First-principles data

ordered Hf$_{0.5}$Zr$_{0.5}$O$_2$ [#7], Si incorporated on the Hf sublattice, net spin 0 μB at charge 0 and 1 μB at charge -1, in a metastable form at charge -1
functional: HISS + one-dimensional multiphonon theory with HSE06 coupling
remark: it has rearranged away from the named sites; from an extrapolated curve; such values missed their lab check badly, and real capture can be far faster
direct MPE electron capture cross section at 300 K (initial charge 0): 3.7e-15 cm²